Relaxed structures from a DFT study of Fe on Al's site at the As core of the 30° Shockley partial in AlAs (F-43m)

They can include metastable forms and reference structures, such as a clean host or a free molecule. Learned potentials proposed many of the starting structures, and made any amorphous part.

The defect in the dipole's cell (Al287As288Fe, charge -2, net moment 3 μB), relaxed in r2SCAN:
576
Lattice="21.4726 -19.6914 0.9582 20.3661 19.6914 -0.876 0 0 16.0645" pbc="T T T"
As 12.511 9.416 -0.376
Al 14.847 10.228 -0.253
Al 28.77 10.251 -0.313
As 17.216 6.141 -0.206
As 24.187 6.133 -0.176
Al 19.538 6.952 -0.174
Al 26.499 6.952 -0.232
As 19.514 9.409 -0.187
As 26.467 9.406 -0.235
Al 21.835 10.226 -0.182
As 14.877 12.693 -0.228
Al 17.211 13.51 -0.152
Al 24.154 13.507 -0.175
Al 24.255 3.677 -0.12
As 21.838 12.681 -0.146
As 17.277 15.969 -0.063
As 24.181 15.955 -0.1
Al 15.211 0.408 0.028
Al 22.064 0.4 0.026
Al 19.615 16.806 -0.039
As 12.971 -0.448 0.082
Al 26.906 -2.862 0.223
Al 12.98 -2.903 0.267
As 29.341 -6.953 0.384
As 31.691 -3.598 0.37
Al 10.739 -6.271 0.46
Al 31.669 -6.084 0.474
As 10.748 -3.87 0.463
As 8.401 -7.005 0.596
Al 6.115 -2.866 0.697
Al 34.047 -2.82 0.827
As 6.207 -0.441 0.866
Al 3.983 0.408 0.953
As 41.277 -0.423 1.07
Al 38.983 0.409 1.132
As 34.21 -0.376 1.227
As 4.257 2.867 1.22
Al 6.641 3.625 1.354
As 6.66 6.118 1.387
Al 34.546 3.749 1.477
As 34.587 6.198 1.511
As 32.237 3.021 1.634
Al 8.997 6.922 1.561
Al 11.344 10.263 1.609
As 11.426 2.807 1.675
As 13.704 6.136 1.709
Al 29.955 7.013 1.656
As 29.939 9.456 1.675
Al 13.734 3.668 1.782
Al 27.723 3.685 1.827
As 20.707 6.134 1.842
As 27.663 6.145 1.769
Al 16.031 6.951 1.788
Al 23.024 6.951 1.832
As 16.022 9.414 1.766
As 22.994 9.406 1.822
Al 18.35 10.23 1.82
Al 25.309 10.227 1.782
As 25.303 12.677 1.815
As 9.53 -0.562 1.937
As 30.079 -0.429 1.918
As 18.455 2.862 1.89
As 25.42 2.859 1.892
Al 20.77 3.677 1.902
As 18.367 12.69 1.857
Al 20.693 13.514 1.873
Al 23.076 16.813 1.937
As 23.254 -0.421 2.036
Al 11.727 0.362 2.024
Al 18.598 0.407 2.048
Al 25.559 0.403 2.002
As 20.748 15.972 1.96
As 16.3 -0.413 2.091
As 18.762 -16.818 2.21
Al 21.083 -15.993 2.175
Al 21.138 -6.149 2.25
As 21.078 -3.692 2.177
Al 16.422 -2.869 2.202
Al 23.394 -2.876 2.182
As 21.148 -13.529 2.25
Al 16.53 -12.69 2.308
Al 23.477 -12.716 2.263
As 23.494 -10.25 2.286
As 16.532 -10.234 2.33
Al 18.846 -9.421 2.286
Al 25.823 -9.435 2.33
As 18.822 -6.964 2.265
As 25.811 -6.971 2.297
Al 14.172 -6.153 2.343
As 14.126 -3.698 2.292
As 28.097 -3.689 2.271
Al 30.42 -2.831 2.306
Al 32.212 0.668 2.302
Al 28.14 -6.149 2.367
Al 9.547 -2.938 2.405
As 30.496 -10.282 2.47
Al 11.893 -9.441 2.46
As 11.876 -6.999 2.487
As 32.839 -6.945 2.513
Al 7.241 -6.17 2.615
Al 35.184 -6.159 2.728
As 7.244 -3.737 2.675
As 35.241 -3.697 2.816
Fe 7.551 0.388 2.772
Al 37.597 -2.886 2.911
As 2.86 -0.419 2.975
Al 0.575 0.413 3.032
As 37.817 -0.431 3.117
Al 35.518 0.372 3.216
As 7.817 2.791 3.351
As 35.666 2.855 3.444
Al 33.433 6.999 3.539
Al 10.132 3.586 3.601
As 10.19 6.084 3.595
As 12.516 9.423 3.641
Al 31.144 3.826 3.675
As 31.103 6.258 3.661
Al 12.505 6.943 3.693
Al 28.78 10.256 3.698
As 14.938 2.856 3.828
As 28.887 2.86 3.824
As 17.21 6.133 3.811
As 24.192 6.136 3.837
Al 19.534 6.949 3.844
Al 26.503 6.962 3.781
As 19.516 9.408 3.829
As 26.473 9.416 3.779
Al 14.848 10.237 3.763
Al 21.837 10.231 3.834
As 14.871 12.703 3.791
Al 24.168 13.522 3.837
As 21.947 2.858 3.918
Al 17.264 3.672 3.879
Al 24.254 3.679 3.893
As 21.849 12.689 3.87
Al 17.205 13.513 3.867
As 24.223 15.977 3.917
As 19.793 -0.419 4.049
As 26.688 -0.421 4.044
Al 22.09 0.403 4.032
Al 28.992 0.382 3.962
As 17.262 15.973 3.962
Al 19.597 16.806 3.979
Al 15.073 0.404 4.071
As 22.229 -16.814 4.176
Al 17.604 -15.997 4.232
Al 24.573 -16.001 4.188
As 17.603 -3.695 4.205
As 24.574 -3.697 4.212
Al 19.908 -2.874 4.176
Al 26.896 -2.869 4.246
As 12.754 -0.425 4.168
As 17.671 -13.531 4.3
As 24.635 -13.531 4.272
Al 19.989 -12.71 4.265
Al 26.974 -12.717 4.336
As 20.003 -10.246 4.291
Al 15.374 -9.425 4.349
Al 22.326 -9.431 4.289
As 15.352 -6.973 4.334
As 22.307 -6.969 4.266
Al 17.658 -6.15 4.274
Al 24.631 -6.156 4.291
Al 12.942 -2.875 4.292
As 13.069 -10.252 4.436
As 26.997 -10.244 4.35
As 29.345 -6.946 4.399
As 31.706 -3.587 4.382
Al 29.332 -9.427 4.453
Al 10.691 -6.14 4.485
Al 31.675 -6.078 4.487
As 10.64 -3.669 4.491
As 8.395 -6.99 4.604
Al 6.173 -2.829 4.729
Al 34.085 -2.85 4.829
As 6.419 -0.389 4.816
Al 32.281 0.668 4.89
Al 4.122 0.404 4.963
As 41.218 -0.421 5.094
Al 38.925 0.411 5.166
As 4.273 2.876 5.231
As 34.419 -0.442 5.26
Al 6.632 3.702 5.272
As 6.658 6.168 5.405
Al 34.57 3.753 5.476
As 34.596 6.201 5.528
Al 9.004 6.937 5.562
Al 11.346 10.269 5.624
As 11.388 2.793 5.697
As 32.28 2.999 5.654
As 13.693 6.119 5.727
Al 29.95 7.02 5.686
As 29.937 9.46 5.694
Al 13.723 3.646 5.806
Al 27.714 3.688 5.816
As 27.659 6.147 5.782
Al 16.024 6.942 5.804
Al 23.026 6.949 5.846
As 16.018 9.407 5.78
As 22.994 9.405 5.838
Al 18.347 10.225 5.834
Al 25.309 10.222 5.798
As 25.297 12.672 5.834
As 18.462 2.861 5.902
As 25.412 2.86 5.905
Al 20.776 3.677 5.916
As 20.709 6.133 5.857
As 18.368 12.686 5.869
Al 20.693 13.513 5.884
Al 23.071 16.817 5.934
As 16.329 -0.422 6.047
As 30.275 -0.363 5.961
Al 18.62 0.407 6.034
Al 25.528 0.402 6.033
As 20.747 15.971 5.967
As 23.232 -0.424 6.063
As 18.747 -16.816 6.227
Al 21.072 -15.991 6.19
As 21.076 -3.694 6.198
Al 16.433 -2.877 6.203
Al 23.39 -2.878 6.201
Al 11.63 0.385 6.234
As 21.143 -13.526 6.266
Al 16.536 -12.688 6.323
Al 23.472 -12.707 6.275
As 16.534 -10.233 6.35
As 23.494 -10.242 6.301
Al 18.848 -9.422 6.304
Al 25.824 -9.426 6.347
As 18.822 -6.964 6.285
As 25.82 -6.96 6.314
Al 14.183 -6.169 6.344
Al 21.138 -6.151 6.268
As 14.14 -3.715 6.273
As 28.122 -3.667 6.284
Al 30.451 -2.794 6.319
Al 11.896 -9.454 6.446
As 11.885 -7.013 6.438
Al 28.151 -6.133 6.382
As 30.498 -10.271 6.485
As 32.837 -6.941 6.531
Al 7.24 -6.202 6.636
Al 9.532 -2.999 6.613
As 7.228 -3.765 6.715
Al 35.18 -6.156 6.754
As 35.227 -3.694 6.858
Al 37.581 -2.878 6.939
As 2.856 -0.409 6.93
Al 7.314 0.425 6.946
Al 0.57 0.419 7.011
As 9.514 -0.594 7.24
As 37.766 -0.419 7.174
Al 35.468 0.434 7.303
As 7.769 2.854 7.321
As 35.664 2.893 7.473
Al 10.151 3.594 7.633
As 10.17 6.084 7.61
Al 33.429 7.001 7.553
Al 31.122 3.76 7.666
As 31.113 6.21 7.666
Al 12.5 6.937 7.708
As 12.511 9.418 7.656
Al 28.772 10.241 7.717
As 14.964 2.858 7.84
As 28.853 2.884 7.83
As 17.216 6.141 7.826
Al 26.499 6.95 7.8
As 19.515 9.41 7.846
As 26.467 9.404 7.797
Al 14.847 10.228 7.778
As 14.876 12.693 7.804
Al 29.027 0.435 7.913
As 21.946 2.856 7.937
Al 17.279 3.683 7.891
Al 24.256 3.677 7.911
As 24.187 6.133 7.855
Al 19.539 6.952 7.858
Al 21.836 10.228 7.85
As 21.838 12.685 7.887
Al 17.21 13.51 7.88
Al 24.155 13.507 7.855
As 24.174 15.962 7.932
As 26.726 -0.412 8.031
As 17.274 15.969 7.97
Al 19.609 16.806 7.992
As 12.98 -0.461 8.125
As 19.765 -0.417 8.072
Al 15.225 0.411 8.057
Al 22.069 0.4 8.057
As 22.228 -16.81 8.186
Al 24.569 -15.989 8.187
As 17.593 -3.692 8.224
As 24.583 -3.691 8.226
Al 19.9 -2.873 8.193
Al 17.61 -15.989 8.256
As 17.673 -13.525 8.319
As 24.63 -13.523 8.284
Al 19.99 -12.707 8.283
As 20.007 -10.244 8.308
Al 22.328 -9.428 8.307
As 22.312 -6.967 8.283
Al 24.635 -6.15 8.307
Al 17.652 -6.15 8.292
Al 13.009 -2.922 8.298
Al 26.906 -2.862 8.255
Al 26.966 -12.708 8.358
As 26.994 -10.238 8.373
Al 15.367 -9.426 8.366
As 15.342 -6.971 8.353
As 29.341 -6.948 8.417
As 31.691 -3.596 8.403
As 13.053 -10.239 8.453
Al 29.33 -9.427 8.469
Al 10.745 -6.3 8.489
Al 31.67 -6.081 8.506
As 10.773 -3.892 8.487
As 8.403 -7.013 8.621
Al 6.113 -2.892 8.741
Al 34.047 -2.819 8.859
As 6.151 -0.426 8.913
Al 3.911 0.436 8.998
As 41.266 -0.422 9.102
Al 38.974 0.41 9.165
As 4.236 2.885 9.25
As 34.209 -0.375 9.258
Al 6.606 3.676 9.321
As 6.652 6.145 9.42
Al 34.546 3.748 9.509
As 34.587 6.197 9.544
Al 8.999 6.93 9.588
Al 11.344 10.263 9.641
As 11.436 2.816 9.695
As 32.237 3.021 9.667
As 13.704 6.136 9.74
Al 29.956 7.009 9.688
As 29.941 9.451 9.705
As 9.591 -0.615 9.786
Al 13.756 3.672 9.814
As 27.663 6.143 9.801
Al 16.034 6.951 9.821
As 16.021 9.414 9.798
Al 25.311 10.224 9.814
As 25.303 12.677 9.846
As 18.459 2.862 9.921
As 25.42 2.859 9.925
Al 20.774 3.677 9.933
Al 27.723 3.684 9.859
As 20.708 6.134 9.874
Al 23.025 6.951 9.864
As 22.995 9.407 9.854
Al 18.35 10.229 9.852
As 18.366 12.689 9.889
Al 20.691 13.512 9.906
As 30.078 -0.429 9.951
Al 25.56 0.403 10.035
As 20.741 15.97 9.992
Al 23.065 16.807 9.97
As 16.313 -0.416 10.115
As 23.256 -0.421 10.069
Al 11.784 0.395 10.064
Al 18.609 0.408 10.076
As 18.758 -16.817 10.244
Al 21.077 -15.989 10.207
As 21.079 -3.692 10.211
Al 16.436 -2.873 10.232
Al 23.395 -2.876 10.215
As 21.144 -13.526 10.284
Al 16.53 -12.691 10.34
Al 23.47 -12.711 10.296
As 23.491 -10.246 10.321
Al 18.847 -9.423 10.318
As 18.823 -6.965 10.298
As 25.81 -6.966 10.334
Al 21.139 -6.15 10.283
As 14.143 -3.711 10.322
As 28.096 -3.688 10.305
Al 30.42 -2.83 10.339
Al 32.212 0.669 10.334
As 16.533 -10.236 10.363
Al 25.819 -9.428 10.369
Al 14.182 -6.167 10.373
Al 28.139 -6.147 10.401
Al 9.57 -3.014 10.423
As 30.494 -10.278 10.502
Al 11.898 -9.454 10.49
As 11.886 -7.013 10.515
As 32.838 -6.946 10.546
Al 7.248 -6.199 10.644
As 7.257 -3.754 10.7
Al 35.183 -6.159 10.76
As 35.238 -3.698 10.848
Al 7.499 0.403 10.797
Al 37.594 -2.886 10.944
As 2.828 -0.422 11.013
Al 0.545 0.417 11.069
As 37.812 -0.431 11.15
Al 35.514 0.373 11.25
As 7.82 2.82 11.321
As 35.664 2.855 11.478
Al 10.191 3.583 11.648
As 10.18 6.074 11.624
Al 33.434 6.998 11.573
Al 31.143 3.826 11.708
As 31.103 6.258 11.695
Al 12.507 6.935 11.727
As 12.512 9.416 11.673
Al 28.783 10.249 11.729
As 17.212 6.134 11.844
Al 26.503 6.961 11.813
As 26.473 9.416 11.811
Al 14.845 10.232 11.796
As 14.868 12.699 11.823
As 14.947 2.857 11.861
As 28.887 2.86 11.857
Al 17.272 3.674 11.912
Al 24.254 3.679 11.925
As 24.192 6.136 11.87
Al 19.536 6.95 11.876
As 19.517 9.409 11.861
Al 21.839 10.23 11.867
As 21.85 12.689 11.902
Al 17.203 13.511 11.9
Al 24.17 13.515 11.873
As 24.22 15.974 11.946
Al 28.991 0.383 11.996
As 21.947 2.858 11.951
As 17.258 15.971 11.994
Al 19.592 16.804 12.014
As 19.794 -0.419 12.082
As 26.688 -0.421 12.078
Al 15.094 0.405 12.091
Al 22.091 0.403 12.064
As 22.222 -16.811 12.21
Al 24.562 -15.992 12.226
As 17.605 -3.695 12.241
As 24.573 -3.695 12.247
Al 19.909 -2.874 12.209
As 12.78 -0.431 12.177
Al 17.602 -15.996 12.266
As 17.669 -13.529 12.335
As 24.629 -13.526 12.307
Al 19.986 -12.708 12.3
As 20.002 -10.245 12.326
Al 22.324 -9.43 12.325
As 22.306 -6.968 12.301
Al 17.659 -6.151 12.307
Al 24.63 -6.153 12.328
Al 12.956 -2.885 12.314
Al 26.896 -2.868 12.28
Al 26.967 -12.718 12.379
As 26.996 -10.246 12.387
Al 15.375 -9.426 12.383
As 15.353 -6.974 12.37
As 29.344 -6.949 12.433
As 31.705 -3.589 12.415
As 13.07 -10.253 12.472
Al 29.331 -9.429 12.489
Al 10.699 -6.154 12.508
Al 31.674 -6.08 12.521
As 10.657 -3.683 12.511
As 8.401 -6.997 12.637
Al 6.182 -2.891 12.759
Al 34.084 -2.851 12.863
As 6.414 -0.432 12.854
Al 32.281 0.668 12.923
Al 4.091 0.402 12.986
As 41.206 -0.423 13.132
Al 38.916 0.412 13.201
As 34.418 -0.443 13.294
As 4.269 2.865 13.259
Al 6.63 3.653 13.345
As 6.665 6.129 13.425
Al 34.568 3.754 13.51
As 34.594 6.202 13.563
Al 9.006 6.923 13.605
As 11.404 2.792 13.731
As 32.279 2.999 13.687
Al 29.95 7.022 13.719
As 29.936 9.462 13.729
Al 11.344 10.263 13.658
Al 13.732 3.651 13.84
Al 27.713 3.689 13.849
As 13.695 6.121 13.761
As 27.659 6.148 13.815
Al 16.026 6.944 13.837
As 16.019 9.408 13.812
Al 25.31 10.223 13.831
As 18.462 2.862 13.936
As 25.411 2.86 13.938
Al 20.776 3.677 13.949
As 20.71 6.134 13.889
Al 23.026 6.949 13.878
As 22.995 9.405 13.87
Al 18.348 10.225 13.867
As 18.368 12.685 13.901
As 25.302 12.673 13.868
Al 20.693 13.511 13.918
As 30.274 -0.363 13.993
As 20.748 15.969 13.997
Al 23.074 16.812 13.975
As 16.327 -0.419 14.08
As 23.23 -0.423 14.097
Al 18.618 0.407 14.066
Al 25.526 0.403 14.066
Al 21.07 -15.99 14.229
As 21.074 -3.693 14.234
Al 16.427 -2.874 14.236
Al 23.389 -2.877 14.235
Al 11.62 0.365 14.223
As 18.745 -16.816 14.261
As 21.142 -13.526 14.301
Al 23.47 -12.708 14.316
As 23.494 -10.243 14.336
Al 18.846 -9.42 14.339
As 18.82 -6.963 14.321
As 25.82 -6.963 14.348
Al 21.135 -6.15 14.303
As 14.133 -3.71 14.311
As 28.122 -3.668 14.316
Al 16.535 -12.686 14.358
As 16.533 -10.231 14.385
Al 25.824 -9.43 14.385
Al 14.179 -6.162 14.377
Al 28.15 -6.134 14.416
Al 30.45 -2.795 14.352
As 30.496 -10.283 14.517
Al 11.894 -9.448 14.48
As 11.881 -7.007 14.475
As 32.836 -6.946 14.563
Al 9.549 -2.958 14.624
Al 7.247 -6.201 14.67
As 7.249 -3.769 14.747
Al 35.179 -6.159 14.787
As 35.226 -3.696 14.89
Al 37.58 -2.879 14.972
As 2.862 -0.417 14.961
Al 0.576 0.415 15.039
Al 7.406 0.388 14.998
As 9.591 -0.595 15.165
As 37.765 -0.42 15.21
Al 35.467 0.434 15.338
As 7.782 2.83 15.368
As 35.664 2.892 15.506
As 10.172 6.073 15.646
Al 33.427 7.006 15.587
Al 10.16 3.577 15.677
Al 31.121 3.762 15.699
As 31.112 6.212 15.7
Al 12.498 6.935 15.744
Al 29.026 0.435 15.945
As 14.961 2.858 15.877
As 28.853 2.885 15.862
Al 17.274 3.683 15.925
As 21.945 2.857 15.97
As 19.758 -0.416 16.108
As 26.725 -0.412 16.064
As 22.234 -16.814 16.217
Al 24.58 -16.002 16.242
Al 19.894 -2.871 16.227
Al 17.61 -15.989 16.29
As 24.636 -13.534 16.315
Al 19.99 -12.707 16.318
As 20.006 -10.244 16.341
Al 22.328 -9.429 16.341
As 22.311 -6.967 16.315
Al 24.635 -6.151 16.34
Al 17.646 -6.145 16.326
As 17.585 -3.688 16.259
As 24.582 -3.691 16.259
As 17.673 -13.525 16.353
Al 26.978 -12.735 16.395
As 26.998 -10.259 16.4
Al 15.363 -9.419 16.4
As 15.335 -6.964 16.389
As 13.05 -10.232 16.488
Al 29.331 -9.434 16.503
